Computed values

BEEF-vdW gives a Hg dopant on a Cu site (site 1 of 2) in orthorhombic Cu$_{3}$AsS$_{4}$ (1 in every 12 substituted) (remark: doubtful: it includes the strain energy of another functional's geometry) a substitutional energy of 1.12 eV.